[MEAM (force field)] tetragonal Fe-Co-Ni compound Fe3Co3Ni4 [P4mm]: arithmetic mean of the Voigt and Reuss shear moduli = 77.71 GPa, VRH Young's modulus = 205.1 GPa, elastic tensor component C11 = 337.9 GPa, elastic tensor component C12 = 90.65 GPa, elastic tensor component C13 = 137.0 GPa, elastic tensor component C33 = 303.8 GPa
[PET-OMat-S (machine-learned potential)] tetragonal Ir-Co-Al compound IrCo2Al [P4/mmm]: arithmetic mean of the Voigt and Reuss shear moduli = 101.7 GPa, VRH Young's modulus = 259.2 GPa, elastic tensor component C11 = 312.0 GPa, elastic tensor component C12 = 74.61 GPa, elastic tensor component C13 = 178.1 GPa, elastic tensor component C33 = 249.4 GPa
[PBEsol] cubic TiSi3Ge4 [P-43m]: arithmetic mean of the Voigt and Reuss shear moduli = 19.78 GPa, VRH Young's modulus = 54.45 GPa, elastic tensor component C11 = 97.52 GPa, elastic tensor component C12 = 61.55 GPa, elastic tensor component C44 = 21.07 GPa
[PET-OMAD-S (machine-learned potential)] tetragonal Ta-Nb-Ru compound TaNbRu2 [P4/mmm]: arithmetic mean of the Voigt and Reuss shear moduli = 75.80 GPa, VRH Young's modulus = 205.4 GPa, elastic tensor component C11 = 376.3 GPa, elastic tensor component C12 = 146.9 GPa, elastic tensor component C13 = 189.0 GPa, elastic tensor component C33 = 325.1 GPa
[PET-OMat-S (machine-learned potential)] orthorhombic InAlPAs [Pmm2]: arithmetic mean of the Voigt and Reuss shear moduli = 34.38 GPa, VRH Young's modulus = 87.33 GPa, ν (Hill average) = 0.270, empirically estimated Vickers hardness = 5.191 GPa, polycrystalline longitudinal elastic wave velocity vl = 5.133 km/s, vt (polycrystal) = 2.881 km/s
[LDA] beta-Sn3N4: arithmetic mean of the Voigt and Reuss shear moduli = 31.95 GPa, VRH Young's modulus = 88.08 GPa, elastic tensor component C11 = 148.4 GPa, elastic tensor component C12 = 114.2 GPa, elastic tensor component C13 = 76.01 GPa; vs observed: Sn3N4 (γ, spinel, Fd-3m): shear modulus = 64 GPa (nanoindentation)
[SevenNet-l3i5+D3(BJ) (machine-learned potential)] tetragonal cesium magnesium chloride (Cs3MgCl5) [I4/mcm]: arithmetic mean of the Voigt and Reuss shear moduli = 7.44 GPa, VRH Young's modulus = 18.83 GPa, elastic tensor component C11 = 20.76 GPa, elastic tensor component C12 = 8.36 GPa, elastic tensor component C13 = 10.33 GPa, elastic tensor component C33 = 20.65 GPa
[PBE] tetragonal calcium magnesium niobium phosphide (CaMgNb2P4) [P4/mmm]: arithmetic mean of the Voigt and Reuss shear moduli = 60.69 GPa, VRH Young's modulus = 153.8 GPa, elastic tensor component C11 = 235.3 GPa, elastic tensor component C12 = 42.77 GPa, elastic tensor component C13 = 43.18 GPa, elastic tensor component C33 = 260.9 GPa